Calculated properties

| formula | case | functional | remark | result |
|---|---|---|---|---|
| clean tungsten (110) surface | reaction MoCl5 → MoCl5* (between the inhibitors) at a full inhibitor layer of 1-octanethiol (bound by OctSH → C8H17S* + ½ H2; 6.1 per nm²), less one molecule per cell,, 1.48 nm² supercell | rev-vdW-DF2//r²SCAN+rVV10 | not checked against measurements; the inhibitors move aside, over an unknown barrier; the top may be a constrained point on the way into the layer | transition-state energy (relative to the separated reactants) -0.19 eV |
| clean copper (111) surface | reaction [C6H6N]* + NiCp2 → C5H5* + [C6H6N]Ni(C5H5) (NiCp2 = bis(cyclopentadienyl)nickel) at a full inhibitor layer of aniline (bound by aniline → C6H6N* + ½ H2; 5.4 per nm²), 1.48 nm² supercell | optB88-vdW//r²SCAN+rVV10 | not checked against measurements; a surface atom is drawn up, over an unknown barrier; from a constrained structure, not a true saddle | transition-state energy (relative to the separated reactants) 2.12 eV; activation barrier (from the adsorbed state) 2.66 eV |
| (111)-oriented TiN terminated by a full monolayer of NH instead of the next plane of nitrogen | reaction N-H* + MoF6 → N-MoF5* + HF, 0.93 nm² supercell | optB88-vdW//r²SCAN+rVV10 | r2SCAN+rVV10 missed its lab check on barriers | transition-state energy (relative to the separated reactants) -0.05 eV |
| a-HfO2 (6.7 OH/nm²) | reaction O-H* + Hf(OiPr)4 → O-Hf(OiPr)3* + iPrOH (Hf(OiPr)4 = tetraisopropoxohafnium) at a full inhibitor layer of (dimethylamino)trimethylsilane (bound by SiMe3(NMe2) + H* → SiC3H9* + C2H7N; 2.5 per nm²), less one molecule per cell,, 1.19 nm² supercell | ωB97M-V//r²SCAN+rVV10 | not checked against measurements; one patch of a glass that a learned potential made | transition-state energy (relative to the separated reactants) -1.35 eV; activation barrier (from the adsorbed state) 0.03 eV; shift of the transition-state energy by the inhibitor (inhibited less uninhibited surface, each at its best site) 1.40 eV; reaction energy (from the separated reactants to the adsorbed products) -1.63 eV; reaction energy (from the separated reactants to the separated products) -0.92 eV |
| a-SiO2 (4.1 OH/nm²) | reaction O-[C10H23Si]* + MoCl5 → O-MoCl4* + [C10H23Si]Cl at a full inhibitor layer of (dimethylamino)dimethyl(octyl)silane (bound by SiMe2(nOct)(NMe2) + H* → SiC10H23* + C2H7N; 2.8 per nm²), less one molecule per cell,, 1.45 nm² supercell | optB88-vdW//r²SCAN+rVV10 | not checked against measurements; one patch of a glass that a learned potential made; the reference layer relaxed to a lower form; the slab has a lower form | transition-state energy (relative to the separated reactants) 1.97 eV; activation barrier (from the adsorbed state) 2.86 eV; reaction energy (from the separated reactants to the adsorbed products) 0.61 eV; reaction energy (from the separated reactants to the separated products) 1.02 eV |
| Ru(0001), with a quarter layer of O in hcp hollows (2×2) | reaction HfCp(NMe2)3 → Hf(NMe2)3* + C5H5* (HfCp(NMe2)3 = (cyclopentadienyl)tris(dimethylamido)hafnium), 1.01 nm² cell | RPBE//r²SCAN+rVV10 | r2SCAN+rVV10 missed its lab check on barriers; from a constrained structure, not a true saddle | transition-state energy (relative to the separated reactants) 2.34 eV |
| a-Al2O3 (7.2 OH/nm²) | reaction butanal → butanal* (bound by its C and its O, with one of the surface's OH pulled off it and onto the C in the product's settled form), 1.11 nm² supercell | r²SCAN+rVV10 | this method missed its lab check on barriers; one patch of a glass that a learned potential made; the slab has a lower form | transition-state energy (relative to the separated reactants) 0.22 eV |
| a-WO3 surface (4.1 OH nm⁻²) representing the native oxide of tungsten | reaction O-[C6H11]* + MoO2Cl2 → O-MoOCl2(O[C6H11])* at a full inhibitor layer of 3-hexyne (bound by hexyne + H* → C6H11*; 2.7 per nm²), 1.46 nm² supercell | r²SCAN+rVV10 | not checked against measurements; a surface atom is drawn up, over an unknown barrier; from a constrained structure, not a true saddle; its electronic state is in doubt; one patch of a glass that a learned potential made | transition-state energy (relative to the separated reactants) 2.05 eV; activation barrier (from the adsorbed state) 2.55 eV |
| bare Mo(110) | reaction [C4H9S]* + InMe3 → Me* + [C4H9S]InMe2* (InMe3 = trimethylindium) at a full inhibitor layer of butanethiol (bound by BuSH → C4H9S* + ½ H2; 5.9 per nm²), less one molecule per cell,, 1.54 nm² cell | rev-vdW-DF2//r²SCAN+rVV10 | not checked against measurements; from a constrained structure, not a true saddle; the top may be a constrained point on the way into the layer | transition-state energy (relative to the separated reactants) 0.47 eV |
| amorphous Si3N4 film surface with NH2 and NH site densities of 4.3 and 4.3 nm⁻², respectively | reaction N-H* + Ru(EtCp)2 → N-Ru(EtCp)* + EtCpH (Ru(EtCp)2 = bis(ethylcyclopentadienyl)ruthenium) at a full inhibitor layer of (3-aminopropyl)triethoxysilane (bound by APTES → SiC9H22NO3* + H*; 1.7 per nm²), less one molecule per cell,, 1.16 nm² supercell | HSE06-D3(BJ)//r²SCAN+rVV10 | not checked against measurements; an unconfirmed saddle; its edge-sharing tetrahedra may be unusually reactive; one patch of a glass that a learned potential made; the slab has a lower form | transition-state energy (relative to the separated reactants) 1.52 eV; activation barrier (from the adsorbed state) 2.77 eV; shift of the transition-state energy by the inhibitor (inhibited less uninhibited surface, each at its best site) -0.16 eV |
| clean platinum (111) surface | reaction Ru(dmpd)2 → C14H21Ru* + H* (by C-H scission; Ru(dmpd)2 = bis(2,4-dimethylpentadienyl)ruthenium), 1.07 nm² supercell | r²SCAN+rVV10 | this method missed its lab check on barriers; a higher saddle may lie on the way; its electronic state is in doubt | transition-state energy (relative to the separated reactants) -1.83 eV |
| bare C54-phase TiSi2(001) | reaction Ru(EtCp)(dmpd) → C14H19Ru* + H* (by C-H scission; Ru(EtCp)(dmpd) = (2,4-dimethylpentadienyl)(ethylcyclopentadienyl)ruthenium), 1.57 nm² supercell | r²SCAN+rVV10 | this method missed its lab check on barriers; a higher saddle may lie on the way; the slab has a lower form | transition-state energy (relative to the separated reactants) -1.98 eV |
| amorphous MoO3 with 4.1 OH/nm² (model of the native oxide on Mo) | reaction [C2H5O]* + MoO2Cl2 → Cl* + [C2H5O]MoO2Cl at a full inhibitor layer of ethanol (bound by EtOH + OH* → C2H5O* + H2O; 3.4 per nm²), less one molecule per cell,, 1.46 nm² supercell | HSE06-D3(BJ)//r²SCAN+rVV10 | not checked against measurements; from a constrained structure, not a true saddle; one patch of a glass that a learned potential made; the constraint may raise the top; the products lie above the transition state | transition-state energy (relative to the separated reactants) -0.29 eV |
| wurtzite CoO(0001) with 5.7 bridging OH per nm² (a model of cobalt's native oxide) | reaction O-[C6H11]* + MoCl5 → O-MoCl4* + [C6H11]Cl* at a full inhibitor layer of 3-hexyne (bound by hexyne + H* → C6H11*; 2.8 per nm²), 1.40 nm² cell | HSE06-D3(BJ)//r²SCAN+rVV10 | not checked against measurements; a higher saddle may lie on the way; an unconfirmed saddle; other bonds change too | transition-state energy (relative to the separated reactants) 1.65 eV |